| Compound | Functional | Remark | Result |
|---|---|---|---|
| In monomer on bare TiN(100) | r2SCAN+rVV10 | the program warned about an electronic state | shortest adatom–N bond length at the global-minimum site 2.29 Å; z_ad − z_top(clean) at the lowest-energy site 2.23 Å; Bader charge q in the most favorable site -0.01 e; adatom local spin magnetic moment, magnitude, by Hirshfeld analysis at the energetically most favorable site 0.00 Bohr magnetons |
| single Ru adatom on monolayer h-BN | r2SCAN+rVV10 | - | closest N separation at the diffusion saddle point (lowest-barrier hop) 2.17 Å; height h at the TS of the most favorable hop, above the top atom of the clean surface 2.02 Å; QTAIM (Bader) charge at the saddle point of the lowest-barrier hop 0.18 e; absolute Hirshfeld spin moment of the adatom at the saddle point of the easiest hop 1.86 Bohr magnetons |
| Au monomer on bare GaN(10-10) | r2SCAN+rVV10 | - | shortest adatom–N bond length at the global-minimum site 2.21 Å; z_ad − z_top(clean) at the lowest-energy site 1.69 Å; Bader charge q in the most favorable site -0.12 e; adatom local spin magnetic moment, magnitude, by Hirshfeld analysis at the energetically most favorable site 0.55 Bohr magnetons |